Calculated properties

the gas-phase protolysis Cu(dmap)2 + CH3OH → Cu(CH3O)(dmap) + Hdmap (Hdmap: 1-dimethylamino-2-propanol, dmap: 1-dimethylamino-2-propoxide) was studied in ωB97X-D3(BJ), where its Cu–O bond distance (reacting bond, first reactant) equals 1.88 Å, its Cu-O Mayer BO (reacting bond, reactant 1) equals 1.17, its Cu Hirshfeld charge (first reactant) equals 0.57 e, its bond distance d(H–O) (reactant 2, reacting bond) equals 0.96 Å and its BO_Mayer(H–O) of the reacting bond in reactant 2 equals 0.98.